{"compound": "In3Ga2P3As2", "space_group": "R3m", "system": "(11-20) surface, 6.1 Å film", "method": "r2SCAN+D3(BJ)", "ionization energy [eV]": 5.3}